{"formula": "CoSbS3", "sg": "R-3", "xc": "r²SCAN", "V/N [Å³/atom]": 21.5}
{"formula": "full-Heusler Ni₂MnAl", "xc": "r²SCAN", "D_calc [g/cm3]": 6.91, "formation energy with respect to competing phases [meV per atom]": -14, "atomization energy per atom [eV/atom]": 4.53, "electronic density of states at the Fermi level N(EF) [per eV per atom]": 0.77}
{"formula": "BiAl(BO₃)₂", "sg": "C2, No. 5", "xc": "r²SCAN+rVV10", "incompressibility [GPa]": 33}
{"formula": "PtV₂₆N₂₇", "sg": "P6̄m2, No. 187", "xc": "r²SCAN", "D_calc [g/cm3]": 6.79, "atomization energy per atom [eV/atom]": 5.97, "electronic density of states at the Fermi level N(EF) [per eV per atom]": 0.174}
{"formula": "LiLaYTaO6", "sg": "Pc", "xc": "r²SCAN", "heat of formation [eV/atom]": -3.40}
{"formula": "Pb₂BeSi₂O₇", "sg": "C2/c, No. 15", "xc": "r²SCAN", "incompressibility [GPa]": 92}
{"formula": "NaGa₅S₈", "sg": "P4̄2m, No. 111", "xc": "r²SCAN+rVV10", "V/N [Å³/atom]": 22.7}
{"formula": "SrLa₂O₄", "sg": "R3̄m, No. 166", "xc": "r²SCAN+rVV10", "D_calc [g/cm3]": 6.12, "formation energy with respect to competing phases [meV per atom]": 24, "atomization energy per atom [eV/atom]": 6.63}
{"formula": "Li₂Ca(CO₃)₂·2H₂O", "sg": "P2₁/c, No. 14", "xc": "r²SCAN+rVV10", "heat of formation [eV/atom]": -1.80}
{"formula": "Y₁₄Ag₂IrO₁₄I₁₉", "sg": "P1̄, No. 2", "xc": "r²SCAN", "total magnetic moment per atom [Bohr magnetons per atom]": 0.00}
{"formula": "SnGe3Te4", "sg": "R-3m", "xc": "r²SCAN+rVV10", "computed band-gap energy [eV]": 0.00}
{"formula": "Ti₂SiB₂", "sg": "P6₃/mmc, No. 194", "xc": "r²SCAN", "D_calc [g/cm3]": 4.28, "atomization energy per atom [eV/atom]": 6.18, "electronic density of states at the Fermi level N(EF) [per eV per atom]": 0.231}